DFT results

Q: What does r2SCAN+D3(BJ)-ATM give for Sr4Hf3TiO11 [Pm, #6] (remark: doubtful: it includes the strain energy of another functional's geometry)?
A: The ΔE_mix vs. Pmm2 Sr4Ti4O11 and Pmm2 Sr4Hf4O11 is 8.025 meV per atom.